First-principles data

r2SCAN+U predicts that manganese dioxide (MnO₂) (I4/m) (calculated at 600 K) has a median mean free path of heat carriers of 49 nm, a median group velocity vg of the heat carriers of 4.5 km/s and a median relaxation time τ of the heat carriers of 9.8 ps.
r2SCAN+rVV10 gives hexagonal mercuric oxide (calculated at 300 K) a median mean free path of heat carriers of 6.0 nm, a median group velocity vg of the heat carriers of 1.1 km/s and a median relaxation time τ of the heat carriers of 5.9 ps.
r²SCAN predicts that ScLa₂SbO₇ (Imma) (calculated at 300 K) has a median mean free path of heat carriers of 36 nm, a median group velocity vg of the heat carriers of 3.2 km/s and a median relaxation time τ of the heat carriers of 8.1 ps.
r2SCAN+rVV10 predicts that VMo3Se8 (P-6m2) (at 600 K) has a median mean free path of heat carriers of 50 nm, a median group velocity vg of the heat carriers of 2.8 km/s and a median relaxation time τ of the heat carriers of 12 ps.